Relaxed structures from a DFT study of interstitial Cu at the Σ7 (21-30) twin boundary in WC-type TaN

They can include metastable forms and reference structures, such as a clean host or a free molecule. Learned potentials proposed many of the starting structures, and made any amorphous part.

A periodic cell (104 N and 104 Ta atoms), relaxed in r2SCAN with the first 28 atoms held:
208
Lattice="5.7695 7.7693 0 -5.7695 7.7693 0 0 0 26.0802" pbc="T T T"
Ta -1.442 2.831 0.333
Ta 1.442 2.83 0.333
Ta -1.442 10.6 0.333
Ta 1.442 10.6 0.333
N -1.442 4.855 1.131
N 1.442 4.854 1.131
N -1.442 12.624 1.131
N 1.442 12.624 1.131
Ta -4.327 6.792 1.42
Ta -1.442 6.792 1.42
Ta 1.442 6.791 1.42
Ta 4.327 6.792 1.42
Ta -1.442 5.157 24.476
Ta 1.442 5.157 24.476
Ta -1.442 12.926 24.476
Ta 1.442 12.926 24.476
N -4.327 9.416 24.721
N -1.442 9.416 24.721
N 1.442 9.416 24.721
N 4.327 9.416 24.721
Ta 0 0.163 25.132
N 0 3.783 25.09
Ta -2.885 7.933 25.132
Ta 0 7.933 25.132
Ta 2.885 7.933 25.132
N -2.885 11.553 25.09
N 0 11.553 25.09
N 2.885 11.553 25.09
N -1.442 2.61 2.398
N 1.442 2.609 2.398
N -1.442 10.379 2.398
N 1.443 10.379 2.398
Ta -2.885 4.202 2.545
Ta 0 4.202 2.546
Ta 2.885 4.202 2.545
Ta 0 11.972 2.546
N -4.327 7.651 3.29
N -1.442 7.651 3.289
N 1.442 7.651 3.289
N 4.327 7.651 3.289
Ta 0 1.468 3.483
Ta -2.885 9.237 3.483
Ta 0 9.237 3.483
Ta 2.885 9.237 3.483
N -1.442 4.828 4.15
N 1.442 4.828 4.15
N -1.442 12.597 4.15
N 1.442 12.597 4.15
Ta -2.885 6.49 4.428
Ta 0 6.49 4.428
Ta 2.885 6.49 4.428
Ta 0 14.259 4.428
N -1.442 2.03 5.102
N 1.442 2.03 5.102
N -1.442 9.799 5.102
N 1.442 9.799 5.102
Ta 0 3.709 5.431
Ta -2.885 11.478 5.431
Ta 0 11.478 5.431
Ta 2.885 11.478 5.431
N -4.327 7.032 6.05
N -1.442 7.032 6.05
N 1.442 7.032 6.05
N 4.327 7.032 6.05
Ta 0 0.93 6.379
Ta -2.885 8.7 6.379
Ta 0 8.7 6.379
Ta 2.885 8.7 6.379
N -1.443 4.261 7.022
N 1.442 4.261 7.022
N -1.443 12.03 7.022
N 1.442 12.03 7.022
Ta -2.885 5.931 7.338
Ta 0 5.931 7.338
Ta 2.884 5.931 7.338
Ta 0 13.7 7.338
N -4.327 9.266 7.985
N -1.443 9.266 7.985
N 1.442 9.266 7.985
N 4.327 9.266 7.985
Ta 0 3.158 8.334
Ta -2.885 10.927 8.334
Ta 0 10.927 8.334
Ta 2.885 10.927 8.334
N -4.327 6.475 8.929
N -1.442 6.475 8.929
N 1.442 6.475 8.929
N 4.327 6.475 8.929
Ta 0 0.382 9.261
Ta -2.885 8.151 9.26
Ta 0 8.151 9.26
Ta 2.884 8.151 9.26
N -1.443 3.814 9.76
N 1.442 3.814 9.76
N -1.443 11.583 9.76
N 1.442 11.583 9.76
Ta -2.885 5.347 10.269
Ta 0 5.347 10.27
Ta 2.884 5.347 10.269
Ta 0 13.116 10.27
N -4.327 8.49 10.778
N -1.443 8.49 10.778
N 1.442 8.49 10.778
N 4.327 8.49 10.778
Ta -1.443 2.611 11.435
Ta 1.442 2.611 11.435
Ta -1.443 10.381 11.435
Ta 1.442 10.381 11.435
N -4.327 6.121 11.681
N -1.443 6.121 11.681
N 1.442 6.121 11.681
N 4.327 6.121 11.681
N -2.885 3.985 12.05
N 0 3.985 12.05
N 2.884 3.985 12.05
N 0 11.754 12.05
Ta -2.885 7.605 12.094
Ta 0 7.605 12.094
Ta 2.884 7.605 12.094
Ta 0 15.374 12.094
Ta -1.443 4.938 13.373
Ta 1.442 4.938 13.373
Ta -1.443 12.707 13.373
Ta 1.442 12.707 13.373
N -1.442 2.914 14.172
N 1.442 2.914 14.172
N -1.442 10.683 14.172
N 1.442 10.683 14.172
Ta -4.327 8.746 14.46
Ta -1.443 8.746 14.46
Ta 1.442 8.746 14.46
Ta 4.327 8.746 14.46
N -1.443 5.159 15.438
N 1.442 5.159 15.438
N -1.443 12.928 15.438
N 1.442 12.928 15.438
Ta 0 3.566 15.586
Ta -2.885 11.335 15.586
Ta 0 11.335 15.586
Ta 2.885 11.335 15.586
N -4.327 7.887 16.33
N -1.443 7.887 16.33
N 1.442 7.887 16.33
N 4.327 7.887 16.33
Ta -2.885 6.3 16.523
Ta 0 6.3 16.523
Ta 2.884 6.3 16.523
Ta 0 14.069 16.523
N -1.443 2.941 17.191
N 1.442 2.941 17.191
N -1.443 10.71 17.191
N 1.442 10.71 17.191
Ta 0 1.279 17.468
Ta -2.885 9.048 17.468
Ta 0 9.048 17.468
Ta 2.884 9.048 17.468
N -1.443 5.739 18.142
N 1.442 5.739 18.142
N -1.443 13.508 18.142
N 1.442 13.508 18.142
Ta -2.885 4.06 18.471
Ta 0 4.06 18.471
Ta 2.884 4.06 18.471
Ta 0 11.829 18.471
N -4.327 8.506 19.09
N -1.443 8.506 19.09
N 1.442 8.506 19.09
N 4.327 8.506 19.09
Ta -2.885 6.838 19.419
Ta 0 6.838 19.419
Ta 2.884 6.838 19.419
Ta 0 14.607 19.419
N -1.443 3.508 20.063
N 1.442 3.508 20.063
N -1.443 11.277 20.062
N 1.442 11.277 20.062
Ta 0 1.837 20.378
Ta -2.885 9.607 20.378
Ta 0 9.607 20.378
Ta 2.885 9.607 20.378
N -4.327 6.272 21.024
N -1.442 6.272 21.024
N 1.442 6.272 21.024
N 4.327 6.272 21.024
Ta -2.885 4.611 21.374
Ta 0 4.611 21.375
Ta 2.884 4.611 21.374
Ta 0 12.38 21.374
N -4.327 9.063 21.969
N -1.443 9.063 21.969
N 1.442 9.063 21.969
N 4.327 9.063 21.969
Ta -2.885 7.387 22.3
Ta 0 7.387 22.3
Ta 2.885 7.387 22.3
Ta 0 15.156 22.3
N -1.443 3.955 22.8
N 1.442 3.955 22.8
N -1.443 11.724 22.8
N 1.442 11.724 22.8
Ta 0 2.422 23.31
Ta -2.885 10.191 23.31
Ta 0 10.191 23.309
Ta 2.885 10.191 23.31
N -4.327 7.047 23.817
N -1.442 7.047 23.817
N 1.442 7.047 23.817
N 4.327 7.047 23.816

A slab (1 Cu, 104 N and 104 Ta atoms, net moment 2.2 μB), relaxed in r2SCAN with the first 28 atoms held:
209
Lattice="5.7695 7.7693 0 -5.7695 7.7693 0 0 0 38.08" pbc="T T F"
Ta -1.44 5.169 16.648
Ta 1.444 5.169 16.648
Ta -1.441 12.938 16.648
Ta 1.444 12.938 16.648
N -4.325 9.43 16.895
N -1.441 9.43 16.895
N 1.444 9.43 16.895
N 4.329 9.43 16.895
Ta 0.002 0.177 17.309
N 0.002 3.797 17.265
Ta -2.883 7.946 17.309
Ta 0.002 7.946 17.309
Ta 2.886 7.946 17.309
N -2.883 11.566 17.265
N 0.002 11.566 17.265
N 2.886 11.566 17.265
Ta -1.44 2.842 18.586
Ta 1.444 2.842 18.586
Ta -1.441 10.611 18.586
Ta 1.444 10.611 18.586
N -1.44 4.866 19.39
N 1.444 4.866 19.39
N -1.441 12.635 19.39
N 1.444 12.635 19.39
Ta -4.325 6.804 19.675
Ta -1.44 6.804 19.675
Ta 1.444 6.804 19.675
Ta 4.328 6.804 19.675
N -1.441 2.68 6.497
N 1.444 2.68 6.497
N -1.441 10.45 6.497
N 1.444 10.45 6.497
Ta -4.326 8.598 6.691
Ta -1.441 8.598 6.691
Ta 1.444 8.598 6.691
Ta 4.328 8.598 6.691
N -1.441 5.184 7.614
N 1.444 5.184 7.614
N -1.441 12.953 7.614
N 1.444 12.953 7.614
Ta 0.001 3.586 7.689
Ta -2.883 11.355 7.689
Ta 0.001 11.355 7.689
Ta 2.886 11.355 7.689
N -4.325 7.902 8.546
N -1.441 7.902 8.546
N 1.444 7.902 8.546
N 4.329 7.902 8.546
Ta -2.883 6.258 8.696
Ta 0.002 6.258 8.696
Ta 2.886 6.258 8.696
Ta 0.001 14.027 8.696
N -1.441 2.968 9.335
N 1.444 2.968 9.335
N -1.441 10.737 9.335
N 1.444 10.737 9.335
Ta 0.002 1.299 9.643
Ta -2.883 9.068 9.643
Ta 0.002 9.068 9.643
Ta 2.886 9.068 9.643
N -1.441 5.741 10.337
N 1.444 5.741 10.337
N -1.441 13.511 10.337
N 1.444 13.511 10.337
Ta -2.883 4.073 10.634
Ta 0.002 4.073 10.634
Ta 2.886 4.073 10.634
Ta 0.002 11.842 10.634
N -4.326 8.523 11.267
N -1.441 8.523 11.267
N 1.444 8.523 11.267
N 4.329 8.523 11.267
Ta -2.883 6.853 11.597
Ta 0.001 6.853 11.597
Ta 2.886 6.853 11.597
Ta 0.001 14.622 11.597
N -1.441 3.522 12.234
N 1.444 3.522 12.234
N -1.441 11.291 12.234
N 1.444 11.291 12.234
Ta 0.002 1.852 12.55
Ta -2.883 9.622 12.55
Ta 0.002 9.622 12.55
Ta 2.886 9.622 12.55
N -4.325 6.285 13.202
N -1.441 6.285 13.202
N 1.444 6.285 13.202
N 4.329 6.285 13.202
Ta -2.883 4.621 13.546
Ta 0.002 4.621 13.546
Ta 2.886 4.621 13.546
Ta 0.002 12.39 13.546
N -4.326 9.076 14.144
N -1.441 9.076 14.144
N 1.444 9.076 14.144
N 4.329 9.076 14.144
Ta -2.883 7.4 14.475
Ta 0.002 7.4 14.475
Ta 2.886 7.4 14.475
Ta 0.002 15.169 14.475
N -1.441 3.967 14.973
N 1.444 3.967 14.973
N -1.441 11.736 14.973
N 1.444 11.736 14.973
Ta 0.002 2.435 15.482
Ta -2.883 10.204 15.482
Ta 0.002 10.204 15.482
Ta 2.887 10.204 15.482
N -4.325 7.06 15.993
N -1.441 7.06 15.993
N 1.444 7.061 15.993
N 4.329 7.06 15.993
N -1.44 2.619 20.654
N 1.444 2.619 20.654
N -1.44 10.388 20.654
N 1.444 10.388 20.654
Ta -2.883 4.212 20.8
Ta 0.002 4.212 20.801
Ta 2.886 4.212 20.8
Ta 0.002 11.981 20.801
N -4.325 7.662 21.546
N -1.44 7.662 21.546
N 1.444 7.662 21.546
N 4.329 7.662 21.546
Ta 0.002 1.48 21.739
Ta -2.883 9.248 21.739
Ta 0.002 9.249 21.74
Ta 2.886 9.248 21.74
N -1.441 4.839 22.407
N 1.445 4.839 22.407
N -1.441 12.608 22.407
N 1.444 12.608 22.407
Ta -2.883 6.502 22.683
Ta 0.002 6.502 22.683
Ta 2.886 6.501 22.682
Ta 0.002 14.271 22.681
N -1.44 2.042 23.362
N 1.444 2.042 23.362
N -1.44 9.81 23.363
N 1.443 9.811 23.363
Ta 0.002 3.719 23.686
Ta -2.883 11.488 23.688
Ta 0.001 11.488 23.686
Ta 2.886 11.489 23.688
N -4.325 7.048 24.307
N -1.439 7.047 24.307
N 1.444 7.046 24.307
N 4.327 7.047 24.306
Ta 0.002 0.947 24.64
Ta -2.883 8.714 24.641
Ta 0.001 8.715 24.642
Ta 2.886 8.715 24.64
N -1.439 4.271 25.28
N 1.446 4.267 25.283
N -1.443 12.036 25.283
N 1.442 12.04 25.279
Ta -2.883 5.946 25.584
Ta 0.003 5.942 25.584
Ta 2.886 5.942 25.584
Ta 0.001 13.713 25.58
N -4.325 9.284 26.255
N -1.439 9.281 26.257
N 1.441 9.282 26.253
N 4.332 9.285 26.25
Ta 0.004 3.179 26.594
Ta -2.884 10.939 26.599
Ta 0 10.945 26.593
Ta 2.886 10.943 26.594
N -4.332 6.498 27.162
N -1.432 6.497 27.168
N 1.444 6.491 27.173
N 4.327 6.494 27.169
Ta 0 0.394 27.534
Ta -2.881 8.162 27.535
Ta 0.004 8.159 27.544
Ta 2.885 8.169 27.535
N -1.429 3.856 28.041
N 1.43 11.625 28.036
N 1.448 3.835 28.08
N -1.449 11.605 28.07
Ta -2.886 5.379 28.466
Ta -0.002 5.4 28.46
Ta 2.889 5.402 28.454
Ta 0.004 13.167 28.454
N -4.331 8.492 29.051
N -1.431 8.486 29.065
N 1.44 8.478 29.072
N 4.335 8.49 29.058
Ta -1.432 2.607 29.648
Ta 1.45 2.606 29.747
Ta -1.452 10.376 29.735
Ta 1.423 10.37 29.652
N -4.332 6.057 29.88
N -1.442 6.065 29.892
N 1.456 6.084 29.87
N 4.329 6.078 29.862
Ta -2.904 7.58 30.319
Ta 0.008 7.597 30.387
Ta 2.899 7.596 30.374
Ta 0.003 15.336 30.354
N 0.019 11.611 30.64
N -0.029 3.855 30.68
N -2.852 11.555 30.779
Ta -1.426 5.084 31.6
Ta 1.528 5.161 31.6
Ta -1.376 12.917 31.583
Ta 1.409 12.852 31.567
Cu 2.892 10.423 31.817
N -0.022 6.107 32.387

A slab (104 N and 104 Ta atoms, net moment 2.8 μB), relaxed in r2SCAN with the first 28 atoms held:
208
Lattice="5.7695 7.7693 0 -5.7695 7.7693 0 0 0 38.08" pbc="T T F"
Ta -1.44 5.169 16.648
Ta 1.444 5.169 16.648
Ta -1.441 12.938 16.648
Ta 1.444 12.938 16.648
N -4.325 9.43 16.895
N -1.441 9.43 16.895
N 1.444 9.43 16.895
N 4.329 9.43 16.895
Ta 0.002 0.177 17.309
N 0.002 3.797 17.265
Ta -2.883 7.946 17.309
Ta 0.002 7.946 17.309
Ta 2.886 7.946 17.309
N -2.883 11.566 17.265
N 0.002 11.566 17.265
N 2.886 11.566 17.265
Ta -1.44 2.842 18.586
Ta 1.444 2.842 18.586
Ta -1.441 10.611 18.586
Ta 1.444 10.611 18.586
N -1.44 4.866 19.39
N 1.444 4.866 19.39
N -1.441 12.635 19.39
N 1.444 12.635 19.39
Ta -4.325 6.804 19.675
Ta -1.44 6.804 19.675
Ta 1.444 6.804 19.675
Ta 4.328 6.804 19.675
N -1.441 2.682 6.497
N 1.444 2.682 6.497
N -1.441 10.451 6.497
N 1.444 10.451 6.497
Ta -4.326 8.6 6.69
Ta -1.441 8.6 6.69
Ta 1.444 8.6 6.69
Ta 4.328 8.6 6.69
N -1.441 5.185 7.614
N 1.444 5.185 7.614
N -1.441 12.955 7.614
N 1.444 12.955 7.614
Ta 0.002 3.587 7.689
Ta -2.883 11.356 7.689
Ta 0.001 11.356 7.689
Ta 2.886 11.356 7.689
N -4.325 7.903 8.545
N -1.441 7.903 8.545
N 1.444 7.903 8.545
N 4.329 7.903 8.545
Ta -2.883 6.259 8.696
Ta 0.002 6.259 8.696
Ta 2.886 6.259 8.696
Ta 0.002 14.028 8.696
N -1.441 2.969 9.335
N 1.444 2.969 9.335
N -1.441 10.738 9.335
N 1.444 10.738 9.335
Ta 0.002 1.299 9.643
Ta -2.883 9.069 9.643
Ta 0.002 9.069 9.643
Ta 2.886 9.069 9.643
N -1.441 5.742 10.337
N 1.444 5.742 10.337
N -1.441 13.511 10.337
N 1.444 13.511 10.337
Ta -2.883 4.073 10.634
Ta 0.002 4.073 10.634
Ta 2.886 4.073 10.634
Ta 0.002 11.843 10.634
N -4.326 8.523 11.267
N -1.441 8.524 11.267
N 1.444 8.524 11.267
N 4.329 8.524 11.267
Ta -2.883 6.853 11.597
Ta 0.001 6.853 11.597
Ta 2.886 6.853 11.597
Ta 0.002 14.623 11.597
N -1.441 3.522 12.234
N 1.444 3.522 12.234
N -1.441 11.291 12.234
N 1.444 11.291 12.234
Ta 0.002 1.853 12.55
Ta -2.883 9.622 12.55
Ta 0.002 9.622 12.55
Ta 2.886 9.622 12.55
N -4.325 6.285 13.202
N -1.441 6.285 13.202
N 1.444 6.285 13.202
N 4.329 6.285 13.202
Ta -2.883 4.622 13.546
Ta 0.002 4.622 13.546
Ta 2.886 4.622 13.546
Ta 0.002 12.391 13.546
N -4.326 9.076 14.144
N -1.441 9.076 14.144
N 1.444 9.076 14.144
N 4.329 9.076 14.144
Ta -2.883 7.4 14.475
Ta 0.002 7.4 14.475
Ta 2.886 7.4 14.475
Ta 0.002 15.169 14.475
N -1.441 3.967 14.973
N 1.444 3.967 14.973
N -1.441 11.736 14.973
N 1.444 11.736 14.973
Ta 0.002 2.435 15.482
Ta -2.883 10.204 15.482
Ta 0.002 10.204 15.482
Ta 2.887 10.204 15.482
N -4.325 7.06 15.993
N -1.441 7.06 15.993
N 1.444 7.061 15.993
N 4.329 7.06 15.993
N -1.44 2.619 20.654
N 1.444 2.619 20.654
N -1.441 10.388 20.654
N 1.444 10.388 20.654
Ta -2.883 4.212 20.801
Ta 0.002 4.212 20.801
Ta 2.886 4.213 20.801
Ta 0.002 11.982 20.801
N -4.325 7.662 21.545
N -1.44 7.662 21.546
N 1.444 7.662 21.546
N 4.329 7.662 21.545
Ta 0.002 1.48 21.739
Ta -2.883 9.248 21.739
Ta 0.002 9.249 21.739
Ta 2.886 9.248 21.74
N -1.441 4.839 22.407
N 1.444 4.839 22.407
N -1.441 12.608 22.407
N 1.445 12.608 22.407
Ta -2.883 6.501 22.683
Ta 0.002 6.501 22.682
Ta 2.886 6.501 22.681
Ta 0.002 14.271 22.681
N -1.441 2.042 23.362
N 1.444 2.042 23.362
N -1.44 9.81 23.363
N 1.444 9.811 23.363
Ta 0.002 3.719 23.686
Ta -2.883 11.488 23.688
Ta 0.002 11.488 23.686
Ta 2.887 11.489 23.689
N -4.325 7.048 24.306
N -1.44 7.047 24.307
N 1.444 7.046 24.307
N 4.328 7.046 24.306
Ta 0.002 0.947 24.639
Ta -2.883 8.715 24.64
Ta 0.001 8.715 24.641
Ta 2.887 8.714 24.639
N -1.439 4.27 25.282
N 1.445 4.266 25.284
N -1.443 12.034 25.283
N 1.443 12.039 25.282
Ta -2.883 5.945 25.585
Ta 0.002 5.942 25.583
Ta 2.886 5.941 25.583
Ta 0.001 13.712 25.579
N -4.325 9.286 26.254
N -1.439 9.283 26.257
N 1.442 9.283 26.254
N 4.331 9.286 26.25
Ta 0.003 3.176 26.593
Ta -2.883 10.938 26.6
Ta 0.001 10.941 26.594
Ta 2.886 10.941 26.599
N -4.331 6.5 27.157
N -1.433 6.499 27.166
N 1.444 6.491 27.169
N 4.327 6.492 27.163
Ta -0.001 0.399 27.531
Ta -2.881 8.168 27.532
Ta 0.005 8.164 27.543
Ta 2.885 8.169 27.536
N -1.428 3.845 28.054
N 1.443 3.823 28.093
N -1.44 11.591 28.088
N 1.431 11.611 28.058
Ta -0.003 5.402 28.446
Ta 2.889 5.392 28.446
Ta 0.004 13.167 28.436
Ta -2.886 5.377 28.47
N -4.335 8.513 29.047
N -1.426 8.508 29.059
N 1.442 8.495 29.074
N 4.331 8.498 29.061
Ta -1.46 2.619 29.675
Ta 1.464 10.385 29.698
Ta 1.438 2.616 29.781
N 4.336 6.057 29.846
Ta -1.429 10.383 29.786
N -4.342 6.066 29.858
N -1.435 6.081 29.875
N 1.445 6.066 29.855
Ta -2.9 7.59 30.309
Ta 2.898 7.562 30.347
Ta 0.003 15.33 30.333
Ta 0.007 7.601 30.381
N 0.071 11.591 30.749
N -0.082 3.828 30.756
N -2.852 11.553 30.808
Ta -1.462 5.159 31.602
Ta 1.505 5.169 31.602
Ta -1.403 12.929 31.591
Ta 1.391 12.962 31.596
N -0.037 6.163 32.363

A slab (104 N and 104 Ta atoms, net moment 3.3 μB), relaxed in r2SCAN with the first 28 atoms held:
208
Lattice="5.7695 7.7693 0 -5.7695 7.7693 0 0 0 38.08" pbc="T T F"
Ta -1.44 5.169 16.648
Ta 1.444 5.169 16.648
Ta -1.441 12.938 16.648
Ta 1.444 12.938 16.648
N -4.325 9.43 16.895
N -1.441 9.43 16.895
N 1.444 9.43 16.895
N 4.329 9.43 16.895
Ta 0.002 0.177 17.309
N 0.002 3.797 17.265
Ta -2.883 7.946 17.309
Ta 0.002 7.946 17.309
Ta 2.886 7.946 17.309
N -2.883 11.566 17.265
N 0.002 11.566 17.265
N 2.886 11.566 17.265
Ta -1.44 2.842 18.586
Ta 1.444 2.842 18.586
Ta -1.441 10.611 18.586
Ta 1.444 10.611 18.586
N -1.44 4.866 19.39
N 1.444 4.866 19.39
N -1.441 12.635 19.39
N 1.444 12.635 19.39
Ta -4.325 6.804 19.675
Ta -1.44 6.804 19.675
Ta 1.444 6.804 19.675
Ta 4.328 6.804 19.675
N -1.441 2.681 6.497
N 1.444 2.681 6.497
N -1.441 10.451 6.497
N 1.444 10.451 6.497
Ta -4.326 8.6 6.69
Ta -1.441 8.6 6.69
Ta 1.444 8.6 6.69
Ta 4.328 8.6 6.69
N -1.441 5.185 7.614
N 1.444 5.185 7.614
N -1.441 12.954 7.614
N 1.444 12.954 7.614
Ta 0.001 3.587 7.689
Ta -2.883 11.356 7.689
Ta 0.001 11.356 7.689
Ta 2.886 11.356 7.689
N -4.325 7.903 8.545
N -1.441 7.903 8.545
N 1.444 7.903 8.545
N 4.329 7.903 8.545
Ta -2.883 6.259 8.696
Ta 0.002 6.259 8.696
Ta 2.886 6.259 8.696
Ta 0.002 14.028 8.696
N -1.441 2.969 9.335
N 1.444 2.969 9.335
N -1.441 10.738 9.335
N 1.444 10.738 9.335
Ta 0.002 1.299 9.643
Ta -2.883 9.069 9.643
Ta 0.002 9.069 9.643
Ta 2.886 9.069 9.643
N -1.441 5.742 10.337
N 1.444 5.742 10.337
N -1.441 13.511 10.337
N 1.444 13.511 10.337
Ta -2.883 4.073 10.634
Ta 0.002 4.073 10.634
Ta 2.886 4.073 10.634
Ta 0.002 11.843 10.634
N -4.326 8.523 11.267
N -1.441 8.523 11.267
N 1.444 8.523 11.267
N 4.329 8.523 11.267
Ta -2.883 6.853 11.597
Ta 0.001 6.853 11.597
Ta 2.886 6.853 11.597
Ta 0.002 14.623 11.597
N -1.441 3.522 12.234
N 1.444 3.522 12.234
N -1.441 11.291 12.234
N 1.444 11.291 12.234
Ta 0.002 1.853 12.55
Ta -2.883 9.622 12.55
Ta 0.002 9.622 12.55
Ta 2.886 9.622 12.55
N -4.325 6.285 13.202
N -1.441 6.285 13.202
N 1.444 6.285 13.202
N 4.329 6.285 13.202
Ta -2.883 4.621 13.546
Ta 0.002 4.622 13.546
Ta 2.886 4.621 13.546
Ta 0.002 12.391 13.546
N -4.326 9.076 14.144
N -1.441 9.076 14.144
N 1.444 9.076 14.144
N 4.329 9.076 14.144
Ta -2.883 7.4 14.475
Ta 0.002 7.4 14.475
Ta 2.886 7.4 14.475
Ta 0.002 15.169 14.475
N -1.441 3.967 14.973
N 1.444 3.967 14.973
N -1.441 11.736 14.973
N 1.444 11.736 14.973
Ta 0.002 2.435 15.482
Ta -2.883 10.204 15.482
Ta 0.002 10.204 15.482
Ta 2.886 10.204 15.482
N -4.325 7.06 15.993
N -1.441 7.06 15.993
N 1.444 7.061 15.993
N 4.329 7.06 15.993
N -1.44 2.619 20.654
N 1.444 2.619 20.654
N -1.44 10.388 20.654
N 1.444 10.388 20.654
Ta -2.883 4.212 20.801
Ta 0.002 4.212 20.801
Ta 2.886 4.212 20.801
Ta 0.002 11.982 20.801
N -4.325 7.662 21.545
N -1.441 7.662 21.545
N 1.444 7.662 21.545
N 4.329 7.662 21.545
Ta 0.002 1.48 21.739
Ta -2.883 9.249 21.739
Ta 0.002 9.249 21.739
Ta 2.887 9.249 21.739
N -1.441 4.839 22.407
N 1.444 4.839 22.407
N -1.441 12.608 22.407
N 1.444 12.608 22.407
Ta -2.883 6.501 22.681
Ta 0.002 6.501 22.681
Ta 2.887 6.501 22.681
Ta 0.002 14.271 22.681
N -1.441 2.041 23.363
N 1.444 2.041 23.363
N -1.441 9.81 23.363
N 1.444 9.81 23.363
Ta 0.002 3.718 23.688
Ta -2.883 11.488 23.688
Ta 0.002 11.488 23.688
Ta 2.887 11.488 23.688
N -4.325 7.047 24.305
N -1.441 7.047 24.305
N 1.444 7.047 24.305
N 4.329 7.047 24.305
Ta 0.002 0.947 24.641
Ta -2.883 8.716 24.641
Ta 0.002 8.716 24.641
Ta 2.887 8.716 24.641
N -1.441 4.267 25.283
N 1.444 4.266 25.283
N -1.441 12.036 25.283
N 1.444 12.036 25.283
Ta -2.883 5.942 25.579
Ta 0.002 5.942 25.579
Ta 2.886 5.942 25.579
Ta 0.002 13.711 25.579
N -4.325 9.289 26.254
N -1.44 9.289 26.254
N 1.444 9.289 26.254
N 4.329 9.289 26.254
Ta 0.002 3.171 26.599
Ta -2.883 10.94 26.599
Ta 0.002 10.94 26.599
Ta 2.887 10.94 26.599
N -4.325 6.495 27.16
N -1.441 6.495 27.16
N 1.444 6.495 27.16
N 4.329 6.495 27.16
Ta 0.002 0.402 27.537
Ta -2.883 8.171 27.537
Ta 0.002 8.171 27.537
Ta 2.887 8.171 27.537
N -1.44 3.824 28.082
N 1.444 3.824 28.082
N -1.44 11.593 28.082
N 1.444 11.593 28.082
Ta -2.883 5.397 28.441
Ta 0.002 5.397 28.441
Ta 2.887 5.397 28.441
Ta 0.002 13.166 28.441
N -4.325 8.511 29.053
N -1.441 8.511 29.053
N 1.444 8.511 29.053
N 4.329 8.511 29.053
Ta -1.44 2.62 29.771
Ta 1.444 2.62 29.771
N -4.325 6.072 29.837
N -1.44 6.072 29.837
N 1.444 6.072 29.837
N 4.329 6.072 29.837
Ta -1.44 10.389 29.771
Ta 1.444 10.389 29.771
Ta -2.883 7.56 30.338
Ta 0.002 7.56 30.338
Ta 2.887 7.56 30.338
Ta 0.002 15.329 30.338
N 0.002 3.842 30.745
N -2.883 11.612 30.745
N 0.002 11.612 30.745
N 2.887 11.612 30.745
Ta -1.441 5.165 31.577
Ta 1.444 5.165 31.577
Ta -1.441 12.934 31.577
Ta 1.444 12.934 31.577
